Formula	System	Functional	Remark	Result
*H₂O + *O → 2 *OH over TiN(100) (N/Ti-terminated)	-	rev-vdW-DF2	-	oxygen-hydrogen distance in the activated complex (bond being broken) 1.20 Å; transition-state H–O distance for the bond being formed 1.26 Å; imaginary frequency of the transition state (magnitude, rigid slab) 641 1/cm; net atomic Bader charges summed over the adsorbate in the transition state -1.07 e
COH(ads) → CO(ads) + H(ads) on the Ir(211) surface	-	rev-vdW-DF2	-	oxygen-hydrogen distance in the activated complex (bond being broken) 1.22 Å; imaginary frequency of the transition state (magnitude, rigid slab) 1352 1/cm; net atomic Bader charges summed over the adsorbate in the transition state -0.16 e; ZPE correction to the forward barrier -0.20 eV
surface reaction H₂O(ads) + Cl(ads) → HCl(ads) + OH(ads) on Co(0001)	-	rev-vdW-DF2	-	oxygen-hydrogen distance in the activated complex (bond being broken) 2.09 Å; transition-state H–Cl distance for the bond being formed 1.31 Å; imaginary frequency of the transition state (magnitude, rigid slab) 216 1/cm; net atomic Bader charges summed over the adsorbate in the transition state -0.61 e; ZPE correction to the forward barrier -0.13 eV
CH₃OH* dissociation to CH₃O* + H* on Cl/Rh(111) with 6.0 Cl atoms/nm²	cell cross-section 1.01 nm^2	rev-vdW-DF2	-	oxygen-hydrogen distance in the activated complex (bond being broken) 1.53 Å; imaginary frequency of the transition state (magnitude, rigid slab) 844 1/cm; net atomic Bader charges summed over the adsorbate in the transition state -0.24 e; ZPE correction to the forward barrier -0.24 eV
MoO(OH)N* → MoO₂N* + H* on the Mo/N-terminated β-Mo₂N(001) surface	-	rev-vdW-DF2	-	oxygen-hydrogen distance in the activated complex (bond being broken) 1.32 Å; imaginary frequency of the transition state (magnitude, rigid slab) 1378 1/cm; net atomic Bader charges summed over the adsorbate in the transition state -1.16 e; ZPE correction to the forward barrier -0.11 eV
the reaction CH3CH2OH* → CH3CH2O* + H* on Ru(0001)	-	rev-vdW-DF2	-	oxygen-hydrogen distance in the activated complex (bond being broken) 1.43 Å; imaginary frequency of the transition state (magnitude, rigid slab) 1175 1/cm; net atomic Bader charges summed over the adsorbate in the transition state -0.34 e; ZPE correction to the forward barrier -0.24 eV
OH* dissociation to H* and O* on the Al-terminated θ-CuAl₂(001) surface	-	rev-vdW-DF2	-	oxygen-hydrogen distance in the activated complex (bond being broken) 1.37 Å; imaginary frequency of the transition state (magnitude, rigid slab) 1464 1/cm; net atomic Bader charges summed over the adsorbate in the transition state -1.69 e; ZPE correction to the forward barrier -0.18 eV
H₂O* → OH* + H* on the Ni/Si-terminated NiSi(010) surface (lattice parameters b < a < c)	-	rev-vdW-DF2	-	oxygen-hydrogen distance in the activated complex (bond being broken) 1.23 Å; imaginary frequency of the transition state (magnitude, rigid slab) 1136 1/cm; net atomic Bader charges summed over the adsorbate in the transition state -0.43 e; ZPE correction to the forward barrier -0.14 eV
loss of one H atom from adsorbed CHOH to the surface, forming HCO* and H*, on Al-terminated RuAl(100)	-	rev-vdW-DF2	-	oxygen-hydrogen distance in the activated complex (bond being broken) 1.28 Å; imaginary frequency of the transition state (magnitude, rigid slab) 1331 1/cm; net atomic Bader charges summed over the adsorbate in the transition state -1.51 e; ZPE correction to the forward barrier -0.15 eV
the reaction CHOH* → HCO* + H* on Al-terminated Al3Ta(110)	-	rev-vdW-DF2	-	oxygen-hydrogen distance in the activated complex (bond being broken) 1.30 Å; imaginary frequency of the transition state (magnitude, rigid slab) 1423 1/cm; net atomic Bader charges summed over the adsorbate in the transition state -1.55 e; ZPE correction to the forward barrier -0.17 eV
splitting of the OH adsorbate into hydrogen and oxygen adatoms on the silicon-terminated (011) face of PtSi (unit-cell edges b < a < c)	-	rev-vdW-DF2	-	oxygen-hydrogen distance in the activated complex (bond being broken) 1.67 Å; imaginary frequency of the transition state (magnitude, rigid slab) 473 1/cm; net atomic Bader charges summed over the adsorbate in the transition state -1.16 e; ZPE correction to the forward barrier -0.14 eV
H₂O* dissociation to OH* + H* on F/Mo(110) with 10.7 F atoms/nm²	cell cross-section 1.12 nm^2	rev-vdW-DF2	the layer has a lower arrangement that the search missed; the barrier may be too high, as the path starts above the reactants' lowest state	oxygen-hydrogen distance in the activated complex (bond being broken) 1.22 Å; imaginary frequency of the transition state (magnitude, rigid slab) 1334 1/cm; net atomic Bader charges summed over the adsorbate in the transition state -0.28 e; ZPE correction to the forward barrier -0.21 eV
OH_ads → H_ads + O_ads on TaSi₂(10-12), Si-terminated	-	rev-vdW-DF2	-	oxygen-hydrogen distance in the activated complex (bond being broken) 1.40 Å; imaginary frequency of the transition state (magnitude, rigid slab) 1384 1/cm; net atomic Bader charges summed over the adsorbate in the transition state -1.27 e; ZPE correction to the forward barrier -0.20 eV
H loss from CHOH* to give HCO* and H* on the Si-terminated (10-11) facet of hexagonal-phase MoSi₂	-	rev-vdW-DF2	-	oxygen-hydrogen distance in the activated complex (bond being broken) 1.24 Å; imaginary frequency of the transition state (magnitude, rigid slab) 1223 1/cm; net atomic Bader charges summed over the adsorbate in the transition state -1.65 e; ZPE correction to the forward barrier -0.17 eV
the reaction CH3CH(CH3)OH* → CH3CH(CH3)O* + H* on Ni(111)	-	rev-vdW-DF2	-	oxygen-hydrogen distance in the activated complex (bond being broken) 1.26 Å; imaginary frequency of the transition state (magnitude, rigid slab) 1206 1/cm; net atomic Bader charges summed over the adsorbate in the transition state -0.25 e; ZPE correction to the forward barrier -0.20 eV
*H₂O + *O → 2 *OH over CoAl(110) (Al/Co-terminated)	-	rev-vdW-DF2	-	oxygen-hydrogen distance in the activated complex (bond being broken) 1.29 Å; transition-state H–O distance for the bond being formed 1.16 Å; imaginary frequency of the transition state (magnitude, rigid slab) 596 1/cm; net atomic Bader charges summed over the adsorbate in the transition state -1.48 e; ZPE correction to the forward barrier -0.10 eV
the reaction H2O* + O* → 2 OH* on Si-terminated Mo3Si(110)	-	rev-vdW-DF2	-	oxygen-hydrogen distance in the activated complex (bond being broken) 1.22 Å; transition-state H–O distance for the bond being formed 1.22 Å; imaginary frequency of the transition state (magnitude, rigid slab) 746 1/cm; net atomic Bader charges summed over the adsorbate in the transition state -1.38 e
surface reaction H₂O(ads) + F(ads) → HF(ads) + OH(ads) on W(110)	-	rev-vdW-DF2	-	oxygen-hydrogen distance in the activated complex (bond being broken) 2.06 Å; transition-state H–F distance for the bond being formed 0.96 Å; imaginary frequency of the transition state (magnitude, rigid slab) 363 1/cm; net atomic Bader charges summed over the adsorbate in the transition state -0.72 e; ZPE correction to the forward barrier -0.06 eV
*COOH → *CO₂ + *H on the Al/Ni-terminated NiAl(110) facet	-	rev-vdW-DF2	-	oxygen-hydrogen distance in the activated complex (bond being broken) 1.27 Å; imaginary frequency of the transition state (magnitude, rigid slab) 1299 1/cm; net atomic Bader charges summed over the adsorbate in the transition state -1.26 e; ZPE correction to the forward barrier -0.21 eV
COH* -> CO* + H* on γ-TiAl(110) with Al termination	-	rev-vdW-DF2	-	oxygen-hydrogen distance in the activated complex (bond being broken) 1.32 Å; imaginary frequency of the transition state (magnitude, rigid slab) 1422 1/cm; net atomic Bader charges summed over the adsorbate in the transition state -2.27 e; ZPE correction to the forward barrier -0.19 eV
NbSi₂(10-12) surface reaction of H₂O* with O* to yield 2 OH* (terminating layer Si)	-	rev-vdW-DF2	-	oxygen-hydrogen distance in the activated complex (bond being broken) 1.14 Å; transition-state H–O distance for the bond being formed 1.32 Å; imaginary frequency of the transition state (magnitude, rigid slab) 347 1/cm; net atomic Bader charges summed over the adsorbate in the transition state -1.46 e; ZPE correction to the forward barrier -0.07 eV
reaction Hacac* → acac* + H* on Sc/Si-terminated ScSi(010) (axes c < a < b)	Hacac: acetylacetone (enol), acac: acetylacetonate	rev-vdW-DF2	the program warned about an electronic state	oxygen-hydrogen distance in the activated complex (bond being broken) 1.41 Å; imaginary frequency of the transition state (magnitude, rigid slab) 1034 1/cm; net atomic Bader charges summed over the adsorbate in the transition state -1.83 e; ZPE correction to the forward barrier -0.16 eV
COOH(ads) → CO₂(ads) + H(ads) on Si-terminated C54-phase TiSi₂(111)	-	rev-vdW-DF2	-	oxygen-hydrogen distance in the activated complex (bond being broken) 1.46 Å; imaginary frequency of the transition state (magnitude, rigid slab) 1056 1/cm; net atomic Bader charges summed over the adsorbate in the transition state -1.33 e; ZPE correction to the forward barrier -0.20 eV
CH₂OH_ad → HCHO_ad + H_ad on IrSi (011) (Si-terminated, axes b < a < c)	-	rev-vdW-DF2	-	oxygen-hydrogen distance in the activated complex (bond being broken) 1.26 Å; imaginary frequency of the transition state (magnitude, rigid slab) 1292 1/cm; net atomic Bader charges summed over the adsorbate in the transition state -0.53 e; ZPE correction to the forward barrier -0.16 eV